We ran HSE06 on r²SCAN+rVV10 geometries on cubic zinc-blende GaN with 16.7% of the cations substituted by Mg and 8.33% by Nb (zero stress, one Ga36Mg8Nb4N48 special quasirandom structure (SQS)) (remark: not checked against measurements) and found that its ΔE vs. wurtzite (B4) is 86.0 meV per formula unit.